## Al3In3Ga2P2As6 in Pm
r2SCAN meta-GGA results
hole mass (harmonic mean over directions): 0.204 m_e

## ordered Na0.75Li1.25Se in #215
PBE+D3 results
volume: 21 Å³ per atom

## Na2Zn2SiSe in #99
PW91 results
mean electron mass: 0.15 electron masses

## δ′-LiAl3 in #221
PBE+D3(BJ) results
density of states within about 0.2 eV of the Fermi level: 0.316 states/eV per atom
mean Fermi velocity: 11.97 10⁵ m/s

## SiC in Imm2, neutral Cu interstitial, 30-atom cell
DFT (PBE) results
largest shift of a host atom: 1.171 Å

## In2SbBi in #11
DFT-LDA results
remark: doubtful
density of states within about 0.2 eV of the Fermi level: 0.268 states/eV per atom

## NiTeSe in #156
MACE-MPA-0 (machine-learned potential) results
energy of formation: -0.3 eV per atom

## PtPd5Si3 in #38, (010) facet, 22.4 Å film
DFT (PBE) results
remark: doubtful: the k-mesh, or the interpolation on it, may be too coarse
density of states within about 0.2 eV of the Fermi level: 0.224 states/eV per atom

## Cr2In in #139, (110) facet, 6.4 Å film
r2SCAN+rVV10 results
density of states within about 0.2 eV of the Fermi level: 0.919 states/eV per atom

## MgCd2ZnO4 in #156
MACE-MPA-0 (machine-learned potential) results
lowest optical phonon at the zone centre (negative if imaginary): 38.25 cm⁻¹

## W2MoGe3Si3 in #8
PET-MAD-S 1.6 (machine-learned potential) results
bulk modulus: 186 GPa

## ScCu2N2I in #187, (11-20) facet, 6.5 Å film
PET-MAD-S 1.6 (machine-learned potential) results
surface energy: 0.6 J/m²